Calculated properties

1. clean Si(001)-2×1, reaction SiH4(g) → SiH3* + H* (dissociative adsorption; SiH3 goes to the Ge atom and H to the Si atom) at neighbouring atoms of two dimers in one row (bare Si and bare Ge), 2.36 nm² cell: r2SCAN+rVV10 transition-state interatomic distance of the Si–Ge bond made in the reaction 2.87 Å, transition-state interatomic distance of the H–Si bond made in the reaction 1.72 Å, transition-state interatomic distance of the Si–H bond broken in the reaction 1.72 Å, lower-bound estimate of the transition structure's imaginary frequency 269 cm⁻¹